Calculated properties

HfCu6Ga (space group P4/mmm) by LAK → density of states within about 0.2 eV of the Fermi energy 0.467 states/eV per atom
hexagonal Li₁₀N₃Br (space group P6̄m2), (0001) in-plane biaxial strain of +2% by DSH → theoretical band gap 3.1 eV
Cd6ZrO8 (space group Fm-3m) by MACE-MPA-0 (machine-learned potential) → G_H 41.51 GPa, Young's modulus (Voigt–Reuss–Hill average) 110.5 GPa, elastic modulus C11 155.2 GPa, elastic modulus C12 86.55 GPa, elastic modulus C44 47.10 GPa, Poisson's ratio from the Hill-averaged bulk and shear moduli 0.332
hexagonal Zn₃RuPt₂Zr₃ (space group P6̄2m) by PBEsol (remark: without LO-TO splitting) → maximum zone-center phonon frequency (no LO-TO splitting) 221 cm-1